Computed values

HSE06 predicts that Ba6 Cu3 N5 (space group P4$_{2}$mc) has a computed bandgap energy of 1.3 eV.

r2SCAN+rVV10 predicts that Co1 Cs2 Mn1 S4 (space group Fddd) has a m(Co) of 2.39 μ_B, a m(Mn) of -3.09 μ_B and a m(S) of 0.15 μ_B.

r²SCAN predicts that Cu3 Si1 (space group Pmm2) has an incompressibility of 159 GPa.

r²SCAN predicts that Ce1 N4 Na2 Np1 (space group P2/m) has a cell volume per atom of 15 Å³ per atom.

r2SCAN+rVV10 predicts that Ca2 Ce1 Cl8 (space group C2/m) has a Ce 5d orbital occupancy per atom of 1.9, a Ce 4f orbital occupancy per atom of 1.0, a DOS-weighted average of E − E$_{VBM}$ over occupied Ce 4f states of -1.45 eV, a Cl 3p orbital occupancy per atom of 5.5 and a DOS-weighted average of E − E$_{VBM}$ over occupied Cl 3p states of -1.57 eV.

r2SCAN+rVV10 gives Ni2 Rh1 Se6 (space group C2/m) an interband contribution to ε$_{2}$ at 0.5 eV of 48, an interband contribution to ε$_{2}$ at 0.75 eV of 46, an interband contribution to ε$_{2}$ at 1 eV of 41, an interband contribution to ε$_{2}$ at 1.25 eV of 34, an interband contribution to ε$_{2}$ at 1.5 eV of 30 and an interband contribution to ε$_{2}$ at 2 eV of 19.

r²SCAN gives Mn2 Pt9 Ru1 (space group P4/mmm) a m(Mn) of 4.13 μ_B and a m(Ru) of 2.20 μ_B.

r²SCAN predicts that Ga5 Mg2 Rh3 (space group C2/c) has an average QTAIM atomic volume of Mg of 6.2 Å^3, an average QTAIM atomic volume of Rh of 21.6 Å^3 and an average QTAIM atomic volume of Ga of 16.2 Å^3.

r2SCAN+rVV10 predicts that Al2 Cl2 Se1 Te1 (space group Cm) has an energy above the convex hull of 34 meV per atom, an atomisation energy per atom of 3.77 eV per atom, a mass per unit volume of 3.21 g/cm^3 and a formation energy per atom including spin-orbit coupling of -1.215 eV per atom.

r²SCAN gives TiV2Ir (space group F-43m) a Ti 3d orbital occupancy per atom of 2.9, an E$_{F}$-referenced center of mass of the occupied Ti 3d partial DOS of -2.18 eV, a V 3d orbital occupancy per atom of 4.0, an E$_{F}$-referenced center of mass of the occupied V 3d partial DOS of -1.66 eV, an Ir 5d orbital occupancy per atom of 7.9 and an E$_{F}$-referenced center of mass of the occupied Ir 5d partial DOS of -3.88 eV.

r2SCAN+rVV10 gives Ag1 Se4 Sn2 (space group I$\bar{4}$) a reflectivity at 450 nm of 34 %, a reflectivity at 550 nm of 35 %, a reflectivity at 633 nm of 28 % and a reflectivity at 650 nm of 29 %.

r2SCAN+rVV10 gives Mo1 S6 W2 (space group P3m1) an E(VB) − E(VB−1) of 0.21 eV.